Simulation summary

| formula | symmetry | case | method | result |
|---|---|---|---|---|
| C₁₆H₁₂Te₂ | P2₁ | - | HSE06+D3 | calculated band gap 2.78 eV |
| ZnTi₂N | P6₃/mmc | biaxially strained by +2% in the (0001) plane | PBEsol | near-Fermi-level density of states (DOS, window half-width ≈ 0.2 eV) 0.471 states/eV per atom; strain energy 10.32 meV atom⁻¹; direction-averaged in-plane stress σip (positive for tension) 6.682 GPa |